{"formula": "vacuum-separated HfO2 (110) slab containing 6 cation planes and constructed from the tetragonal structure (space group P42/nmc)", "case": "indexed with a = 3.6 Å, b = 3.6 Å, c = 5.2 Å, coverage of 2 H2O per 26 Å² on each surface", "xc": "one-shot HSE06 on r2SCAN+rVV10 orbitals and geometries", "remark": "not checked against measurements; it may have no barrier to the lower form; sensitive to the arrangement of H; only metastable; the k-mesh can miss a band edge", "χ (bulk CBM, two-surface average) [eV]": 0.32}
{"formula": "free-standing Hf0.5Zr0.5O2 slab (parent phase: antipolar orthorhombic Pbca, orientation: (100), cation layers: 6)", "case": "uncapped, strained +3% along both in-plane axes, Hf and Zr each occupying every other cation plane, face indexed on a 10.0 × 5.2 × 5.1 Å lattice", "xc": "r2SCAN+rVV10", "remark": "not checked against measurements; the k-mesh can miss a band edge", "χ (bulk CBM, two-surface average) [eV]": 3.65}
{"formula": "unsupported (01-12) slab of corundum-type α-Al2O3 (space group R-3c) containing 10 cation layers", "case": "indices defined for lattice constants 4.8, 4.8, 13.0 Å, nothing adsorbed", "xc": "one-shot HSE06 on r2SCAN+rVV10 orbitals and geometries", "remark": "not checked against measurements; the k-mesh can miss a band edge", "χ (bulk CBM, two-surface average) [eV]": 0.01}
{"formula": "a free-standing (110) film of 8 cation layers cut from polar orthorhombic (Pca21) ZrO2", "case": "polar axis c, with 3 H2O taken up on each face per 37 Å² cell", "xc": "one-shot HSE06 on r2SCAN+rVV10 orbitals and geometries", "remark": "not checked against measurements; sensitive to the arrangement of H; the k-mesh can miss a band edge", "χ (bulk CBM, two-surface average) [eV]": 1.01}
{"formula": "unsupported ZnO(110) film (NaCl structure, Fm-3m, 9 cation layers)", "case": "no adsorbates", "xc": "one-shot HSE06 on r2SCAN+rVV10 orbitals and geometries", "remark": "not checked against measurements; the k-mesh can miss a band edge", "χ (bulk CBM, two-surface average) [eV]": 3.82}
{"formula": "free-standing brookite TiO2 nanosheet with (010) faces and 8 cation layers", "case": "indices defined for lattice constants 9.2, 5.4, 5.1 Å, nothing adsorbed", "xc": "one-shot HSE06 on r2SCAN+rVV10 orbitals and geometries", "remark": "not checked against measurements; one-shot gaps come out too wide in this compound; the k-mesh can miss a band edge", "χ (bulk CBM, two-surface average) [eV]": 3.91}
{"formula": "free-standing wurtzite (P6_3mc) AlN(11-20) slab with 10 cation layers", "case": "27 Å² surface cell, 1 H2O added to each of the top and bottom faces", "xc": "r2SCAN+rVV10", "remark": "not checked against measurements; sensitive to the arrangement of H; the k-mesh can miss a band edge", "χ (bulk CBM, two-surface average) [eV]": 1.45}
{"formula": "a free-standing (01-11) film of 6 cation layers cut from hexagonal (P-3m1) La2O3", "case": "indexed on a 3.9 × 3.9 × 6.1 Å cell, 2×1 cell, with 3 × (O replaced by NH) on each face per 55 Å² cell", "xc": "one-shot HSE06 on r2SCAN+rVV10 orbitals and geometries", "remark": "not checked against measurements; sensitive to the arrangement of H; the k-mesh can miss a band edge", "χ (bulk CBM, two-surface average) [eV]": 0.41}